Calculated properties

Zr2PdZn2 in P4/mbm, (101) facet, thickness t = 10.0 Å by PBEsol => ⟨dNN⟩ 2.591 Å, extent of the slab's atomic coordinates along the surface normal 9.374 Å, shortest interatomic distance d_min 2.459 Å